Calculated properties

With DFT-r2SCAN, we obtain for InB$_3$NP$_3$ (Pm) an electronic density of states near the Fermi level (within about 0.2 eV) of 0.185 states/eV per atom. With WC, we obtain for Y$_2$Ni$_3$MnGe$_4$ (P$\bar{4}$m2) an electronic density of states near the Fermi level (within about 0.2 eV) of 0.529 states/eV per atom, a spin polarization near E$_F$ of 17.30 % and a largest atomic spin magnetic moment of 2.824 μB. With OFR2, we obtain for LaZn$_2$In (Cmcm) an electronic density of states near the Fermi level (within about 0.2 eV) of 0.357 states/eV per atom. With r²SCAN+SOC, we obtain for full-Heusler FeCo$_2$Ga an electronic density of states near the Fermi level (within about 0.2 eV) of 0.410 states/eV per atom, a largest atomic spin magnetic moment of 2.916 μB and a max. abs. orbital moment on a single atom of 0.041 μB. With DFT-HSE06, we obtain for CaEuMg4Cu4 (P-1) an electronic density of states near the Fermi level (within about 0.2 eV) of 0.414 states/eV per atom, a spin polarization near E$_F$ of 3.69 % and a largest atomic spin magnetic moment of 6.984 μB. With BEEF-vdW, we obtain for IrCoRhAl$_4$ (Amm2) ((001)-plane biaxial strain: +1%) an electronic density of states near the Fermi level (within about 0.2 eV) of 0.462 states/eV per atom, a strain energy of 2.837 meV/atom and a mean in-plane normal stress in the tension-positive convention of 3.100 GPa. With r²SCAN+SOC, we obtain for Nb$_3$Zn$_2$ (I4/mmm) an electronic density of states near the Fermi level (within about 0.2 eV) of 0.760 states/eV per atom. Calculations on ZnLi$_7$ (Fm$\bar{3}$m) with AM05 yield an electronic density of states near the Fermi level (within about 0.2 eV) of 0.454 states/eV per atom. With HSEsol, we obtain for Pt7Ni (Fm-3m) (-1% uniaxial strain along [111]) an electronic density of states near the Fermi level (within about 0.2 eV) of 0.547 states/eV per atom, a spin polarization near E$_F$ of -7.75 % and a largest atomic spin magnetic moment of 1.484 μB. Calculations on Pd$_3$Sb (Pm$\bar{3}$m) (at the lattice parameters of Ni$_3$Sb) with DFT-r2SCAN yield an electronic density of states near the Fermi level (within about 0.2 eV) of 0.505 states/eV per atom, a mean Fermi velocity ⟨v$_F$⟩ of 5.094 10⁵ m/s, a modulus of rigidity (Hill average) of 133.4 GPa, a Young's modulus (Voigt–Reuss–Hill average) of 370.2 GPa, an elastic stiffness c11 of 665.7 GPa and an elastic stiffness c12 of 489.4 GPa. Calculations on Y$_5$ScGa$_2$O$_2$ (Amm2) (+4.5% [010]/[100] shear strain) with BLYP yield an electronic density of states near the Fermi level (within about 0.2 eV) of 0.754 states/eV per atom. Calculations on V$_2$Mn$_3$CoSn$_2$ (R3m) with DFT (LDA) (remark: doubtful: the average over energy may be far from the value at the Fermi level itself, and can even change the other way) yield an electronic density of states near the Fermi level (within about 0.2 eV) of 0.516 states/eV per atom. Calculations on Fe$_3$Co$_2$ (P$\bar{3}$m1) ((0001)-plane biaxial strain: -4.5%) with DFT-r2SCAN yield an electronic density of states near the Fermi level (within about 0.2 eV) of 0.305 states/eV per atom, a spin polarization near E$_F$ of -47.15 % and a largest atomic spin magnetic moment of 2.966 μB. With LDA (VWN), we obtain for CsNa$_2$As (R3m) an electronic density of states near the Fermi level (within about 0.2 eV) of 0.298 states/eV per atom and a mean Fermi velocity ⟨v$_F$⟩ of 1.285 10⁵ m/s. With DFT-r2SCAN, we obtain for ReRu$_2$Sb (I4/mmm) an electronic density of states near the Fermi level (within about 0.2 eV) of 1.081 states/eV per atom and a mean Fermi velocity ⟨v$_F$⟩ of 2.956 10⁵ m/s. Calculations on Y$_4$Cu$_2$ZnGa (R$\bar{3}$m) with HSEsol yield an electronic density of states near the Fermi level (within about 0.2 eV) of 0.519 states/eV per atom. With DFT-r2SCAN, we obtain for HfWZr$_2$Si$_4$ (Pmm2) an electronic density of states near the Fermi level (within about 0.2 eV) of 0.460 states/eV per atom. With DFT-PBEsol, we obtain for WGa$_2$OF$_5$ (I4mm) (remark: doubtful: the average over energy may be far from the value at the Fermi level itself, and can even change the other way) an electronic density of states near the Fermi level (within about 0.2 eV) of 0.578 states/eV per atom. With DFT-HSE06, we obtain for W$_8$Re (I4/mmm) an electronic density of states near the Fermi level (within about 0.2 eV) of 0.438 states/eV per atom. Calculations on TbPtBi (F-43m) (on the lattice of TbPtSb) with DFT-HSE06 yield an electronic density of states near the Fermi level (within about 0.2 eV) of 0.010 states/eV per atom and a largest atomic spin magnetic moment of 5.934 μB. With PBEsol+SOC, we obtain for Hg2Mn2STe3 (Pmmm) an electronic density of states near the Fermi level (within about 0.2 eV) of 0.381 states/eV per atom, a largest atomic spin magnetic moment of 4.327 μB and a max. abs. orbital moment on a single atom of 0.018 μB. Calculations on NaCl-type InAs (at 2 GPa) with LAK yield an electronic density of states near the Fermi level (within about 0.2 eV) of 0.545 states/eV per atom and a mean Fermi velocity ⟨v$_F$⟩ of 7.445 10⁵ m/s. With DFT-HSE06, we obtain for FeCo$_8$ (I4/mmm) (uniaxial strain ε = +1% along [110]) an electronic density of states near the Fermi level (within about 0.2 eV) of 0.268 states/eV per atom, a spin polarization near E$_F$ of -28.21 % and a largest atomic spin magnetic moment of 3.271 μB. With r²SCAN+D3(BJ), we obtain for WC-type MoP (under biaxial strain of +2% in the (11$\bar{2}$0) plane, other dimensions fixed) an electronic density of states near the Fermi level (within about 0.2 eV) of 0.383 states/eV per atom, a mean Fermi velocity ⟨v$_F$⟩ of 6.249 10⁵ m/s, a strain energy of 20.64 meV/atom and a mean in-plane normal stress in the tension-positive convention of 11.13 GPa.